Computed values

Crystal & Space group & Method & Result \\
\hline
Cu4Ga3La2Si & P-4m2, #115 & r2SCAN meta-GGA & average Bader charge of La 1.53 e; average Bader charge of Cu -0.49 e; average Bader charge of Ga -0.23 e; average Bader charge of Si -0.38 e \\
Bi2Pd4Sr3 & C2/m, #12 & r2SCAN+rVV10 & volume-normalized absorption cross section of a small nanosphere in water (400–700 nm) 21 μm²/μm³; volume-normalized absorption cross section of a small nanosphere in water (700–1350 nm) 5.1 μm²/μm³ \\
MnSc2Sn2 & C2/m, #12 & r2SCAN+SOC & magnetic anisotropy constant K 0.16 MJ/m³; magnetic anisotropy energy (MAE) 0.11 meV per magnetic atom \\
Tl2Y2US6 & C2/m & HSE06 hybrid DFT & calculated electronic band gap 2.5 eV \\